Simulation summary

Li-Au-Tl compound Li5Au2Tl in I4/mmm, no. 139 by DFT (r2SCAN) → interband part of Im ε(ω) at a photon energy of 3 eV 2.7, interband part of Im ε(ω) at a photon energy of 5 eV 1.8
Lu (lutecium) in R-3m, no. 166 by DFT (r2SCAN) → formation energy per atom 0.0 eV atom⁻¹